First-principles data

Crystal	Space group	System	Functional	Remark	Defect formation energy [eV]
Pd₄HfCa₃	P4/mmm	neutral Cᵢ, vs. pure elements, 32 atoms/cell	PET-OMat-S (machine-learned potential)	-	0.6
AlCaAsO	P6₃mc	neutral Alᵢ, vs. pure elements, 32 atoms/cell	DFT-LDA	doubtful: it includes the strain energy of another functional's geometry	4.1
Ag₅Au₂Pd	Pbam	neutral Pd(Au), vs. pure elements, 32 atoms/cell	PET-MAD-S 1.6 (machine-learned potential)	-	0.1
ZnY₈P₃Te₄	R3̄m	neutral Vac(Te) (site 1 of 2), vs. pure elements, 32 atoms/cell	DFT (PBEsol)	-	4.1
WMn₃O₆	R3̄	neutral Vac(W) (site 2 of 2), vs. pure elements, 40 atoms/cell	DFT (PBEsol)	not the ground state	2.2
Fe₆BSi₂	P31m	neutral B(Si), vs. pure elements, 27 atoms/cell	DFT (PBEsol)	-	0.8
Ca₃STe₂	P3̄m1	neutral Liᵢ, vs. pure elements, 24 atoms/cell	DFT (PBEsol)	-	0.5
In₄CuAg	Cccm	neutral In(Ag), vs. pure elements, 36 atoms/cell	r2SCAN meta-GGA	doubtful	0.6
Zr₄O	Pm3̄m	neutral Vac(O), supercell size: 40 atoms, chemical potential limit: O-rich	r2SCAN meta-GGA	-	6.5
Bi₅InCa₂	I4/mmm	neutral Ca(Bi) (next to 6 Bi, 4 Ca and 2 In), vs. pure elements, 32 atoms/cell	GAM	doubtful: it includes the strain energy of another functional's geometry	0.2
PtTiSi	P6₃mc	neutral Vac(Si), vs. pure elements, 36 atoms/cell	r²SCAN+SOC	-	2.9
In₄Pd₃Pt	R3̄m	neutral Vac(Pd) (8-fold site), vs. pure elements, 32 atoms/cell	DFT (PBEsol)	-	1.1
VSe₂H	-	neutral Va(H) in a sheet, vs. pure elements, 48 atoms/cell	HSE06 hybrid DFT	doubtful: it includes the strain energy of another functional's geometry	-0.2
Ga6PAs3Sb2	C222	neutral Sb vacancy, 24-atom cell, from the pure elements	DFT-LDA	doubtful: it includes the strain energy of another functional's geometry	3.0
Zn₃Mg₂SSe₄	R3m	neutral Vac(S), vs. pure elements, 40 atoms/cell	DFT (PBEsol)	-	3.6
Zn₄CdMgS₆	P3m1	neutral Mg(Zn) (site 3 of 4), vs. pure elements, 36 atoms/cell	MACE-MPA-0 (machine-learned potential)	-	-1.2